DFT results

| Compound | Case | Theory | Remark | Base-10 logarithm of the uptake rate on Mo(110) relative to Ta2O5 at 250 °C | Base-10 logarithm of the uptake rate on Mo(110) relative to Ta2O5 at 400 °C |
|---|---|---|---|---|---|
| bare Mo(110) versus amorphous Ta2O5 with 4.7 OH per nm² | initial uptake of MoCl5 after the inhibitor pyridine (100 Pa; a layer with a one-molecule gap in each cell wherever it stays), precursor at 10 Pa | transition-state theory on optB88-vdW//r2SCAN+rVV10 (no better than guessing on published processes) | r2SCAN+rVV10 missed its lab check on sticking probabilities; first steps on ideal surfaces, not a film's selectivity; one patch of a glass that a learned potential made; the slab has a lower form; this approach missed its lab check on selectivity; uptake on Mo(110) may be too high; uptake on Ta2O5 may be too high | 0.0 | -0.1 |